{"formula": "H_i in low-density a-InGaZnO4 (ρ = 5.24 g/cm³)", "case": "mean over O sites bonded to 2 In + 1 Ga + 1 Zn", "xc": "r2SCAN", "remark": "a learned potential made the glass; not checked against measurements", "energy relative to the mean O site, charge state +1 [eV]": 0.14}